Calculations on Mo3S8V (Imm2) with r2SCAN+rVV10 yield a ρ of 4.630 g cm⁻³, a ⟨dNN⟩ of 2.380 Å, an a-axis lattice constant of 3.175 Å, a cell parameter along the b axis of 24.42 Å, a c-axis lattice parameter of 5.507 Å and a mean S-site bond distance (CN = 3) of 2.387 Å.
With DFT-PBEsol, we obtain for perovskite O3ScY a V/N of 12.1 Å³ per atom.